First-principles data

tetragonal Cd2SnGeP4 [I-4] by r2SCAN+rVV10 -> formation enthalpy -0.2 eV/atom
tetragonal HfNbSn intermetallic [I4/mmm] by r2SCAN -> formation enthalpy -0.4 eV/atom
orthorhombic ZrAuZn2 intermetallic [Cmcm] by r2SCAN -> formation enthalpy -0.4 eV/atom
HfWSi [P-62m] by r2SCAN -> formation enthalpy -0.5 eV/atom
CuZn2InSe4 [I-42m] by r2SCAN+rVV10 -> formation enthalpy -0.7 eV/atom
hexagonal Ti2SiN [P63/mmc] by r2SCAN -> formation enthalpy -1.3 eV/atom
cubic Ti3AlC (titanium aluminum carbide) [Pm-3m], no spin by r2SCAN -> formation enthalpy -0.7 eV/atom
rhombohedral Sr8Bi10O27 (strontium bismuth oxide) [R-3] by r2SCAN -> formation enthalpy -1.8 eV/atom
cubic BaPdO3 (barium palladium oxide) [Pm-3m] by r2SCAN -> formation enthalpy -1.5 eV/atom
Ca3IrSi3 [Imm2] by r2SCAN -> formation enthalpy -0.7 eV/atom
tetragonal Ti3Cu2 intermetallic [I4/mmm] by r2SCAN -> formation enthalpy -0.1 eV/atom
rhombohedral NiRuF6 (nickel ruthenium fluoride) [R-3] by r2SCAN -> formation enthalpy -2.1 eV/atom
orthorhombic Sc2Co3Si5 (scandium cobalt silicide) [Ibam] by r2SCAN -> formation enthalpy -0.7 eV/atom
orthorhombic CoRhAs (cobalt rhodium arsenide) [Pnma] by r2SCAN -> formation enthalpy -0.2 eV/atom
cubic GaZr4Se8 (gallium zirconium selenide) [F-43m] by r2SCAN+rVV10 -> formation enthalpy -1.4 eV/atom
tetragonal Y4Cu3Sb8 (yttrium copper antimonide) [I-42m], no spin by r2SCAN+rVV10 -> formation enthalpy -0.8 eV/atom
orthorhombic perovskite CaCrO3 by r2SCAN -> formation enthalpy -2.7 eV/atom
monoclinic Pt5Te4 (platinum telluride) [P21/c] by r2SCAN -> formation enthalpy -0.3 eV/atom
monoclinic Gd(CN2)Cl [P21/m] by r2SCAN -> formation enthalpy -1.4 eV/atom
BaAs2O6 [P-31m] by r2SCAN -> formation enthalpy -1.9 eV/atom
Hf2GaSb3 [P-4m2] by r2SCAN -> formation enthalpy -0.5 eV/atom
orthorhombic BaAu2SiSe4 [C2221] by r2SCAN+rVV10 -> formation enthalpy -0.9 eV/atom
trigonal BaCa2O3 (barium calcium oxide) [P-3m1] by r2SCAN -> formation enthalpy -3.0 eV/atom
tetragonal Zn2GeTe4 [I-4] by HSE06 -> formation enthalpy -0.4 eV/atom